Computed values

Within HSE06 on r²SCAN geometries, an O atom (bonded to 1 In, 1 Ga and 1 Zn; to 1 In, 2 Ga and 1 Zn without the defect; 3.63 Å from the defect) at interstitial H (charge +1; as a hydroxyl; nearest metals Zn at 2.5 Å, Ga at 2.5 Å, In at 2.6 Å, Zn at 2.6 Å and In at 2.9 Å) in amorphous-phase InGaZnO4 (remark: such values missed their lab check; a learned potential made the glass; includes a lasting rearrangement of the glass) is found to have a ¹⁷O C_Q of -3.27 MHz. A substitutional Al impurity at the Si site paired with a substitutional As impurity at the Si site in quartz (SiO2) (space group P3221, trigonal) (charge +1, spin 1/2, about C1 symmetry, nucleus: As with 4 O at 1.65 to 1.68 Å, part of the defect, 4.05 Å from the atom with the most spin) was studied in HSE (remark: HSE06, which gave the structure, may spread the hole too far; the isotropic part lacks core polarization; in a test radical the isotropic part was over 25% off the all-electron value), where its isotropic part of the ⁷⁵As hyperfine interaction equals -1.31 MHz and its ⁷⁵As anisotropic HFCC (A∥ − A_iso)/2 equals 0.16 MHz.